Calculated properties

1. wolframite-type indium vanadate [#13]: PET-OMat-S (machine-learned potential) structural energy difference relative to the Cmcm form 42.47 meV atom⁻¹